Calculated properties

Formula, Case, Functional, Remark, "Integrated IR absorption intensity per cell, polarised along the surface normal [km/mol]"
amorphous Al2O3 with 7.2 OH per nm², "band of the Al-O stretch of OH bonded to Al (the highest in wavenumber of 3 such; one mode per cell), 1.1 nm² cell", DFT-PBEsol, "not checked against measurements; one small patch, and a learned potential made the glass", 40